Computed values

r2SCAN predicts that HfRh3 (space group Pm-3m) (remark: not checked against measurements) has a product of bulk resistivity and electron mean free path, ρ₀λ, for constant mean free path of 7.42 ×10⁻¹⁶ Ω m².
optB88-vdW//rev-vdW-DF2 gives the reaction MoO2Cl2* + SiCl3* → MoO2Cl* + SiCl4* on Si-terminated hexagonal MoSi2(10-11) (remark: the same calculation in rev-vdW-DF2 missed its lab check; the surface itself rearranges; close to its periodic image, so may depend on the cell's size; only an estimate, as no saddle converged; further bonds break past the saddle) an activation energy E_a (reference: reactants adsorbed separately) of 0.72 eV.